Calculated properties

With LDA, we obtain for polar orthorhombic HfO2 (space group Pca2_1) with 9.38% of the cations replaced by Y and 9.38% by V (stress-free, one quasi-random Hf26Y3V3O64 cell, single domain, axis 1 the long one and 3 along the polarization as counted from fluorite) (remark: not checked against measurements; uncertain, as one strain is very soft) a piezoelectric coefficient d33 of -3.8 pm/V, a piezoelectric coefficient d31 of -2.0 pm/V, a piezoelectric coefficient d32 of -0.9 pm/V, a piezoelectric coefficient d15 of -12.8 pm/V and a piezoelectric coefficient d24 of 7.2 pm/V.
With PBEsol, we obtain for vacancy-compensated Li-doped Pca2₁ HfO2, Li on 6.25% of cation sites and vacancies on 4.69% of O sites (stress-free, one quasi-random Hf30Li2O61 cell, single domain, axis 1 the long one and 3 along the polarization as counted from fluorite) (remark: not checked against measurements; uncertain, as one strain is very soft) a piezoelectric coefficient d33 of -2.0 pm/V, a piezoelectric coefficient d31 of 12.3 pm/V, a piezoelectric coefficient d32 of -7.7 pm/V, a piezoelectric coefficient d15 of 16.1 pm/V and a piezoelectric coefficient d24 of 21.9 pm/V.
With HSE06, we obtain for polar orthorhombic (Pca21) ZrO2 with V on 6.25% of the cation sites and N on 3.12% of the anion sites (stress-free, one quasi-random Zr30V2O62N2 cell, single domain, axis 1 the long one and 3 along the polarization as counted from fluorite) (remark: not checked against measurements; functionals disagree widely) a piezoelectric coefficient d33 of -1.3 pm/V and a clamped-film piezoelectric coefficient d33,f along c of -3.82 pm/V.
Calculations on wurtzite-structure Zn0.67Mg0.33O with 16.7% of its cation sites occupied by Sr (stress-free, one quasi-random Zn24Mg16Sr8O48 cell, single domain) with HSE06 (remark: the same calculation in r2SCAN+rVV10 missed its lab check) yield a piezoelectric coefficient d33 of 19.1 pm/V, a piezoelectric coefficient d31 of -8.2 pm/V, a piezoelectric coefficient d15 of -12.0 pm/V and a clamped-film piezoelectric coefficient d33,f along c of 9.83 pm/V.
With LDA, we obtain for vacancy-compensated Mg-doped Pca2₁ Hf0.75Zr0.25O2, Mg on 6.25% of cation sites and vacancies on 3.12% of O sites (stress-free, one quasi-random Hf23Zr7Mg2O62 cell, single domain, axis 1 the long one and 3 along the polarization as counted from fluorite) (remark: not checked against measurements) a piezoelectric coefficient d33 of -1.7 pm/V, a piezoelectric coefficient d31 of 0.5 pm/V, a piezoelectric coefficient d32 of -2.2 pm/V, a piezoelectric coefficient d15 of 1.0 pm/V, a piezoelectric coefficient d24 of 9.9 pm/V and a clamped-film piezoelectric coefficient d33,f along c of -2.31 pm/V.
With HSE06, we obtain for polar orthorhombic HfO2 (space group Pca2_1) with 6.25% of the cations replaced by Y and 3.12% by Mo (stress-free, one quasi-random Hf29Y2MoO64 cell, single domain, axis 1 the long one and 3 along the polarization as counted from fluorite) (remark: not checked against measurements) a piezoelectric coefficient d33 of -1.8 pm/V, a piezoelectric coefficient d31 of -7.0 pm/V, a piezoelectric coefficient d32 of -1.9 pm/V, a piezoelectric coefficient d15 of -4.8 pm/V, a piezoelectric coefficient d24 of 5.8 pm/V and a clamped-film piezoelectric coefficient d33,f along c of -3.96 pm/V.
With HSE06, we obtain for wurtzite AlN with In on 8.33% of the cation sites and Gd on 8.33% of the cation sites (stress-free, one quasi-random Al40In4Gd4N48 cell, single domain) (remark: the same calculation in r2SCAN+rVV10 missed its lab check) a piezoelectric coefficient d33 of 6.4 pm/V, a piezoelectric coefficient d31 of -2.8 pm/V, a piezoelectric coefficient d15 of -3.8 pm/V and a clamped-film piezoelectric coefficient d33,f along c of 4.55 pm/V.
With HSE06, we obtain for polar orthorhombic HfO2 (space group Pca2_1) with 6.25% of the cations replaced by Y and 6.25% by V (stress-free, one quasi-random Hf28Y2V2O64 cell, single domain, axis 1 the long one and 3 along the polarization as counted from fluorite) (remark: not checked against measurements; functionals disagree widely) a piezoelectric coefficient d33 of -2.2 pm/V and a clamped-film piezoelectric coefficient d33,f along c of -4.98 pm/V.